Computed values

Crystal; Symmetry; Case; Method; Remark; Result
orthorhombic MnP; Pnma; (001) surface, 11.7 Å film; PBEsol; -; "electronic density of states near the Fermi level (within about 0.2 eV) 0.588 states/eV per atom; degree of spin polarisation around EF -34.33 %; largest atomic spin magnetic moment 2.273 Bohr magnetons"
(11-20)-oriented hexagonal Pd2BiSb surface; P-6m2; 10.5 Å film; WC; -; electronic density of states near the Fermi level (within about 0.2 eV) 0.532 states/eV per atom
(11-20)-oriented 3R-calcium disilicide surface; -; 3.8 Å film; vdW-DF; -; electronic density of states near the Fermi level (within about 0.2 eV) 0.418 states/eV per atom
indium (In); -; film with its surfaces parallel to the (111) planes, about 8 Å thick, with Au for the outermost In; LDA+SOC; doubtful; electronic density of states near the Fermi level (within about 0.2 eV) 0.465 states/eV per atom
(010)-oriented α-CV2 surface; -; 8.6 Å film; PBE; -; electronic density of states near the Fermi level (within about 0.2 eV) 0.848 states/eV per atom
beta-ZrSi; Cmcm; (010) surface, 19.8 Å film; LDA; -; electronic density of states near the Fermi level (within about 0.2 eV) 0.584 states/eV per atom
copper (Cu); -; film with its surfaces parallel to the (001) planes, about 11 Å thick; PBE+D3(BJ); doubtful; electronic density of states near the Fermi level (within about 0.2 eV) 0.290 states/eV per atom
YB6; Pm-3m; (111) surface, 11.7 Å film; PBE+rVV10L; -; electronic density of states near the Fermi level (within about 0.2 eV) 0.118 states/eV per atom